Computed values

compound  symmetry  functional  result
yttrium indium nitride (Y3InN)  P6_3/mmc  DFT-r2SCAN  states at the Fermi level 0.31 per eV per atom
CeSO5H  P2_1/c  r²SCAN+U  mean Bader charge (Ce) 2.32 e; mean Bader charge (H) 0.59 e; mean Bader charge (S) 4.11 e; mean Bader charge (O) -1.40 e
Ba3WN4  Pmn21  r²SCAN + spin-orbit coupling  valence spin splitting 0.00 meV; conduction spin splitting 0.00 meV
scandium titanium nitride (Sc2Ti2N3)  C2/m  DFT-r2SCAN  colour CIELAB (L*) 74; colour CIELAB (a*) -5; colour CIELAB (b*) 5; colour CIELAB (C*) 7
Dy2Tl  Pmmn  DFT-r2SCAN  width of hyperbolic range 0.00 eV; mean interband ε2 from 800 to 2500 nm 31
Y5Si2Te  I4/mcm  DFT-r2SCAN  net spin moment (with spin-orbit coupling) 2.95 μB per formula unit
magnesium manganese hafnium sulfide (MgMnHfS4)  Imma  DFT-r2SCAN  electron mass (along b) 0.35 m_e; electron mass (along a) 0.54 m_e; electron mass (along c) 2.4 m_e
Ca6Fe7V3O24  I-43d  r²SCAN+U  volume 12.1 Å³/atom